Simulation summary

[HSE06] ordered In0.5Ga0.5F3 in P-31c, No. 163: theoretical min. direct gap = 7.00 eV, theoretical band gap with SOC = 6.89 eV
[HSE06] C26H34Br2N2 in P-1: theoretical min. direct gap = 4.75 eV, theoretical band gap with SOC = 4.73 eV
[HSE06] AgAsP2Se6 in R-3: theoretical min. direct gap = 1.92 eV, theoretical band gap with SOC = 1.80 eV
[HSE06] PdSeF6 in R-3, No. 148: theoretical min. direct gap = 2.95 eV
[HSE06] ordered InGa0.5Al0.5Se3 in C2/c, No. 15: theoretical min. direct gap = 1.41 eV, theoretical band gap with SOC = 1.40 eV
[HSE06] Bi2Mn3Sr2O2 in I4/mmm, No. 139: theoretical min. direct gap = 0.22 eV
[HSE06] Ca5B3O9F in Cm, No. 8: theoretical min. direct gap = 6.04 eV, theoretical band gap with SOC = 6.04 eV
[r²SCAN] RhLuLa2O6 in P2_1/c, No. 14: theoretical min. direct gap = 2.30 eV